Within PBEsol on HSE06 geometries, a Ta-on-Ga substitution in zinc-blende GaP (F-43m, cubic) (charge 0, spin 1, about Td symmetry, nucleus: P with 3 Ga at 2.37 Å and 1 Ta at 2.42 Å, 2.42 Å from the atom with the most spin, mean of 4 alike) (remark: the isotropic part lacks core polarization; in a test radical the isotropic part was over 25% off the all-electron value) is found to have a ³¹P Fermi contact hyperfine constant of -39.0 MHz and a b(³¹P) (A∥ = a + 2b) of -1.47 MHz.